{"compound": "intermetallic BaGa4 (110) surface", "space_group": "I4/mmm", "method": "r2SCAN+rVV10", "electron work function [eV]": 3.44}
{"compound": "HgWS2 (mercury tungsten sulfide)", "space_group": "P-3m1", "system": "temperature: 300", "method": "a constant relaxation time in r2SCAN with spin-orbit coupling", "S (undoped, T = 300 K) [μV/K]": 48}
{"compound": "Ti7Cd3C4", "space_group": "R-3m", "method": "r2SCAN meta-GGA", "remark": "the magnetic order is undecided", "maximum atomic magnetic moment μ_max [μB]": 1.24, "magnetization [T]": 0.00, "absolute DOS spin polarization at EF [%]": 0.00, "FM stabilisation energy against the most favourable competing order [meV per magnetic atom]": -1}
{"compound": "La4Be5B11O27F", "space_group": "P1", "method": "r2SCAN meta-GGA", "calculated density [g cm⁻³]": 4.74, "E_compound − E_competing phases [meV/atom]": -4, "E_coh per atom [eV/atom]": 6.79}